Relaxed structures from a DFT study of the aqueous cleavage of the Si-O bond of Si(OH)2-O in the ring Si(OH)2O(SiH2O)4 (a cluster model of SiO2) by HF with H3PO4; 3 further explicit waters, its parts already together

They can include metastable forms and fragments. Learned potentials proposed many of the starting structures.

The reactants' complex (1 F, 20 H, 14 O, 1 P and 5 Si atoms, singlet), relaxed in B3LYP-D4 in a continuum of water:
41
pbc="F F F"
O -0.339 -0.273 -1.249
Si -0.663 -1.753 -0.626
O 0.321 -2.899 -1.223
O -2.172 -2.217 -1.008
Si -3.75 -1.779 -0.889
O -3.852 -0.247 -0.325
Si -3.391 1.323 -0.319
O -2.174 1.537 0.749
Si -1.563 1.774 2.242
O -0.598 0.5 2.659
Si -0.554 -1.146 2.534
O -0.52 -1.602 0.975
F 2.895 -2.155 -0.792
O 3.355 1.494 -0.896
P 2.464 1.117 0.327
O 2.965 2.071 1.445
O 0.981 1.538 0.041
O 2.561 -0.34 0.698
O 1.814 1.659 3.696
O 0.507 0.039 -3.749
O 3.125 -0.183 -2.81
H -0.093 -0.18 -2.21
H 1.286 -2.75 -1.119
H -4.426 -2.667 0.076
H -4.352 -1.861 -2.234
H -4.555 2.127 0.101
H -2.9 1.71 -1.655
H -0.72 2.98 2.259
H -2.673 1.859 3.214
H -1.771 -1.703 3.159
H 0.679 -1.59 3.206
H 2.762 -1.347 -0.127
H 0.263 0.886 -4.156
H 2.531 1.921 2.366
H 0.43 0.845 -0.449
H 2.304 1.021 4.24
H 0.985 1.202 3.446
H 3.271 0.849 -1.701
H 2.225 -0.097 -3.201
H 3.1 -1.021 -2.308
H 0.237 -0.641 -4.388

The products' complex (1 F, 20 H, 14 O, 1 P and 5 Si atoms, singlet), relaxed in B3LYP-D4 in a continuum of water:
41
pbc="F F F"
O -0.481 2.655 0.62
Si 0.123 2.063 2.011
O 1.732 1.963 1.952
O -0.576 0.671 2.419
Si -1.665 -0.547 2.442
O -2.261 -0.764 0.92
Si -2.299 -1.894 -0.289
O -1.073 -2.95 -0.11
Si 0.465 -3.493 -0.195
O 1.336 -2.915 1.063
Si 2.335 -1.838 1.779
O 2.351 -0.442 0.895
F -0.199 3.126 3.171
O 0.737 2.206 -1.68
P 0.722 0.669 -2.043
O 0.487 -0.172 -0.832
O 2.07 0.383 -2.781
O -0.318 0.46 -3.186
O -2.618 1.522 -2.852
O -2.874 1.832 -0.128
O 4.085 0.151 -1.178
H -1.425 2.432 0.368
H 2.113 1.12 1.597
H -2.784 -0.16 3.321
H -0.982 -1.772 2.889
H -3.559 -2.652 -0.154
H -2.232 -1.185 -1.575
H 1.079 -3.082 -1.472
H 0.416 -4.961 -0.059
H 1.831 -1.567 3.141
H 3.711 -2.375 1.817
H 1.606 -0.339 0.205
H 0.3 2.423 -0.803
H 3.623 -0.041 -0.329
H 2.888 0.314 -2.172
H -2.759 1.678 -1.886
H -2.653 2.399 -3.264
H -2.892 0.925 0.241
H -1.241 0.892 -3.044
H 4.547 0.992 -1.035
H -3.665 2.276 0.216

An intermediate (1 F, 20 H, 14 O, 1 P and 5 Si atoms, singlet), relaxed in B3LYP-D4 in a continuum of water:
41
pbc="F F F"
O -0.145 2.444 0.848
Si 0.022 1.481 2.247
O 1.399 1.34 3.185
O -1.338 0.602 2.645
Si -1.949 -0.881 2.389
O -2.236 -1.101 0.768
Si -1.976 -2.285 -0.353
O -0.45 -2.844 -0.207
Si 1.142 -3.006 -0.523
O 2.02 -1.866 0.278
Si 1.941 -0.8 1.552
O 0.68 0.192 1.208
F -0.517 2.808 3.191
O 1.261 2.235 -1.321
P 0.725 1.077 -2.237
O 0.085 0.017 -1.282
O 1.971 0.485 -2.961
O -0.253 1.509 -3.285
O -2.691 1.548 -2.783
O -2.658 1.528 -0.289
O 3.822 -0.633 -1.581
H -0.414 3.356 1.043
H 1.441 1.928 3.952
H -3.245 -0.952 3.091
H -1.029 -1.942 2.846
H -2.887 -3.412 -0.069
H -2.223 -1.705 -1.683
H 1.403 -2.839 -1.965
H 1.559 -4.337 -0.041
H 1.718 -1.569 2.791
H 3.244 -0.111 1.541
H 0.294 0.105 -0.286
H 0.727 2.382 -0.469
H 4.4 -0.008 -1.116
H 2.714 0.081 -2.385
H -2.714 1.525 -1.723
H -3.107 0.729 -3.108
H -2.61 0.599 0.018
H -1.669 1.517 -3.039
H 3.346 -1.12 -0.877
H -1.803 1.921 -0.01

An intermediate (1 F, 20 H, 14 O, 1 P and 5 Si atoms, singlet), relaxed in B3LYP-D4 in a continuum of water:
41
pbc="F F F"
O 0.73 2.362 1.195
Si 0.383 1.119 2.292
O 1.495 0.45 3.343
O -1.186 0.527 2.207
Si -1.855 -0.969 2.139
O -2.088 -1.435 0.587
Si -1.814 -2.489 -0.63
O -0.245 -2.96 -0.625
Si 1.282 -2.943 -1.201
O 2.198 -1.866 -0.347
Si 2.165 -1.149 1.154
O 0.947 -0.051 1.067
F -0.081 2.288 3.45
O 1.106 2.335 -1.3
P 0.366 1.258 -2.135
O -0.097 0.121 -1.196
O 1.34 0.767 -3.232
O -0.854 1.8 -2.889
O -3.045 1.577 -1.787
O -2.75 2.378 0.74
O 3.497 -0.23 -2.317
H 0.505 3.249 1.513
H 1.537 0.859 4.22
H -3.18 -0.877 2.78
H -0.975 -1.941 2.821
H -2.63 -3.699 -0.402
H -2.161 -1.84 -1.907
H 1.306 -2.52 -2.613
H 1.85 -4.292 -1.017
H 1.896 -2.197 2.157
H 3.483 -0.513 1.329
H 0.335 0.058 -0.25
H 0.943 2.354 -0.274
H 4.065 0.438 -1.901
H 2.239 0.391 -2.882
H -2.959 1.837 -0.824
H -3.299 0.64 -1.787
H -3.589 2.505 1.208
H -1.818 1.706 -2.401
H 3.192 -0.805 -1.583
H -2.236 1.758 1.299

An intermediate (1 F, 20 H, 14 O, 1 P and 5 Si atoms, singlet), relaxed in B3LYP-D4 in a continuum of water:
41
pbc="F F F"
O 0.899 1.017 3.3
Si 0.019 1.636 2.039
O 0.753 2.426 0.743
O -1.562 1.22 1.829
Si -2.581 -0.052 1.839
O -2.652 -0.751 0.344
Si -2.426 -2.201 -0.414
O -1.029 -2.908 0.049
Si 0.536 -3.297 -0.242
O 1.514 -2.346 0.672
Si 1.46 -1.215 1.859
O 0.558 0.036 1.179
F -0.33 3.082 2.821
O 0.151 2.125 -1.822
P 0.006 0.642 -2.334
O -0.035 -0.317 -1.187
O 1.155 0.343 -3.344
O -1.259 0.621 -3.245
O -3.376 1.035 -1.819
O 3.31 1.48 -0.037
O 3.28 -0.283 -2.083
H 0.944 1.556 4.104
H 0.768 3.392 0.839
H -3.926 0.463 2.152
H -2.125 -1.067 2.811
H -3.519 -3.102 0.002
H -2.45 -1.954 -1.865
H 0.873 -3.118 -1.665
H 0.735 -4.696 0.186
H 0.749 -1.758 3.026
H 2.836 -0.786 2.137
H 0.306 -0.073 0.162
H 0.384 2.222 -0.852
H 3.171 -1.164 -1.691
H 2.037 0.073 -2.875
H -3.424 1.957 -1.52
H -3.189 0.513 -1.013
H 2.43 1.828 0.218
H -2.123 0.809 -2.732
H 3.297 0.348 -1.313
H 3.836 2.263 -0.26
